HSE06 predicts that BeCu$_{2}$GeS$_{4}$ in Pmn2$_{1}$, #31 has a calculated E$_{gap}$ of 1.90 eV.